Simulation summary

Compound  Case  Method  Remark  Result
α-cristobalite SiO2(101) with 4.9 single silanols per nm²  band of the scissor of CH2 bonded to two C (one mode per cell) at the reacting site after the step O-H* + SiMe3(NC4H8) → O-SiMe2(NC4H8)* + CH4, 1.6 nm² cell  r2SCAN+rVV10  not checked against measurements; the product may have lower forms  infrared intensity (per cell, field normal to the surface) 0.4 km/mol
clean Ir(111)  band of the bend of CH bonded to two C and Pt (mixed with the bend of CH bonded to two C and Ir; C-C stretch of CH bonded to two C and Pt; the 2nd highest in wavenumber of 4 such; one mode per cell) at the reacting site after the step Pt(MeCp)Me3 → Pt(MeCp)Me2* + Me*, cell area 1.0 nm²  rev-vdW-DF2  not checked against measurements; other bonds also changed, which the equation doesn't show; the product may have lower forms  infrared intensity (per cell, field normal to the surface) 0.0 km/mol
amorphous InGaZnO4 with 6.9 OH per nm²  band of the Al-O stretch of OH bonded to Al (mixed with the skeletal bend at Ga bonded to five O; the lower in wavenumber of 2 such; one mode per cell) at the reacting site after the step O-AlMe(OiPr)* + H2O → O-Al(OH)(OiPr)* + CH4 (earlier: AlMe2(OiPr) monomer binds at O-H and loses Me as CH4), 1.2 nm² cell  rev-vdW-DF2  not checked against measurements; one small patch, and a learned potential made the glass; the product may have lower forms  infrared intensity (per cell, field normal to the surface) 3.5 km/mol
W(110), with half a layer of O in threefold hollows (2×1)  band of the W-O stretch of O bonded to Hf and three W (the 2nd highest in wavenumber of 3 such; one mode per cell) at the reacting site after the step HfCl4 → HfCl3* + Cl*, 1.1 nm² cell  rev-vdW-DF2  not checked against measurements; the product may have lower forms  infrared intensity (per cell, field normal to the surface) 1.1 km/mol
clean Si0.75Ge0.25(001)-2×1  band of the antisymmetric Ge-H stretch of GeH3 bonded to Si (one mode per cell) at the reacting site after the step GeH4(g) → GeH3* + H* (at the two atoms of one dimer (bare Si and bare Si)), 2.4 nm² cell  r2SCAN+rVV10  not checked against measurements; the product may have lower forms  infrared intensity (per cell, field normal to the surface) 0.1 km/mol
bare Si(100), with buckled dimers (p(2×2))  band of the skeletal bend at CH bonded to two C and Hf (the lower in wavenumber of 2 such; 2 modes per cell) at the reacting site after the step HfCp(NMe2)3 → Hf(C5H5)(NMe2)2* + NMe2*, 1.2 nm² cell  r2SCAN+rVV10  not checked against measurements; the product may have lower forms  infrared intensity (per cell, field normal to the surface) 0.0 km/mol
GaAs(110) with 1 ML OH atop surface Ga and 1 ML H atop surface As (one per site)  band of the rock of CH3 bonded to Si (mixed with the antisymmetric Si-C stretch of CH3 bonded to Si; the 2nd highest in wavenumber of 3 such; 2 modes per cell) at the reacting site after the step O-H* + SiMe3(NMe2) → O-SiMe3* + HNMe2, cell area 1.4 nm²  GGA-PBEsol  not checked against measurements; the product may have lower forms  infrared intensity (per cell, field normal to the surface) 0.1 km/mol
amorphous Si₃N₄ with 4.3 NH₂/nm² and 4.3 NH/nm²  band of the wag of NH2 bonded to Si (one mode per cell) at the reacting site before the step N-H* + HfCl4 → N-HfCl3* + HCl, cell area 1.2 nm²  GGA-PBEsol  not checked against measurements; one small patch, and a learned potential made the glass; rough, from few k-points  infrared intensity (per cell, summed over both in-plane directions) 170 km/mol
hydroxylated α-Al₂O₃(0001) surface with 15.3 bridging OH groups per nm²  band of the antisymmetric C-H stretch of CH3 bonded to C (mixed with the C-H stretch of CH2 bonded to two C; 2 modes per cell) at the reacting site after the step O-H* + Si(nPr)Cl3 → O-Si(nPr)Cl2* + HCl, cell area 1.4 nm²  GGA-PBEsol  not checked against measurements; the product may have lower forms; rough, from few k-points  infrared intensity (per cell, summed over both in-plane directions) 12 km/mol
clean MgO(100)  band of the antisymmetric deformation of CH3 bonded to Mg and Si (mixed with the antisymmetric deformation of CH3 bonded to N; antisymmetric deformation of CH3 bonded to Si; 3 modes per cell) at the reacting site after the step SiMe3(NMe2) → SiMe3* + NMe2*, cell area 1.4 nm²  HSE06-D3(BJ)  not checked against measurements; the product may have lower forms  infrared intensity (per cell, field normal to the surface) 2.9 km/mol
Si0.5Ge0.5(100), with OH on each dimer's Si and H on its Ge, on alternate sides of the row  band of the rock of CH3 bonded to N (mixed with the antisymmetric deformation of CH3 bonded to N; the highest in wavenumber of 3 such; 3 modes per cell) at the reacting site after the step O-H* + Hf(NMe2)4 → O-Hf(NMe2)3* + HNMe2, 1.2 nm² cell  rev-vdW-DF2  not checked against measurements; one random arrangement of the alloy; the product may have lower forms  infrared intensity (per cell, field normal to the surface) 10 km/mol
bare Mo(110)  band of the antisymmetric Ru-C stretch of CH2 bonded to C and Ru (2 modes per cell) at the reacting site after the step Ru(dmbd)(CO)3 → Ru(dmbd)(CO)2* + CO* (dmbd = 2,3-dimethylbutadiene), 1.1 nm² cell  rev-vdW-DF2  not checked against measurements; the product may have lower forms  infrared intensity (per cell, field normal to the surface) 0.5 km/mol
clean Rh(111)  band of the C-H stretch of CH3 bonded to two Rh (the higher in wavenumber of 2 such; one mode per cell) at the reacting site after the step OMe* → O* + CH3* (earlier: OMe is adsorbed alone), cell area 1.0 nm²  GGA-PBEsol  not checked against measurements; the product may have lower forms  infrared intensity (per cell, field normal to the surface) 0.0 km/mol
clean Al(111)  band of the skeletal bend at C bonded to O and Ru (mixed with the symmetric Ru-C stretch of C bonded to O and Ru; skeletal bend at Ru bonded to three Al and six C; the highest in wavenumber of 3 such; 2 modes per cell) at the reacting site after the step Ru(dmbd)(CO)3 → Ru(dmbd)(CO)2* + CO* (dmbd = 2,3-dimethylbutadiene), cell area 1.1 nm²  r2SCAN+rVV10  not checked against measurements; the product may have lower forms  infrared intensity (per cell, field normal to the surface) 21 km/mol
adsorbate-free Ge(100) with tilted dimers in a p(2×2) arrangement  band of the Ge-Cl stretch of Cl bonded to Ge (2 modes per cell) at the reacting site after the step MoO2Cl* → MoO2* + Cl* (earlier: MoO2Cl2 dissociates at its bond to Cl), cell area 1.3 nm²  rev-vdW-DF2  not checked against measurements; the product may have lower forms  infrared intensity (per cell, field normal to the surface) 21 km/mol
TiN(111) surface with a complete O layer in place of the next N layer and H on a third of the O atoms  band of the umbrella of CH3 bonded to Si (3 modes per cell) at the reacting site after the step O-H* + SiMe3(NMe2) → O-SiMe3* + HNMe2, cell area 0.9 nm²  GGA-PBEsol  not checked against measurements; an idealized termination; the product may have lower forms  infrared intensity (per cell, field normal to the surface) 25 km/mol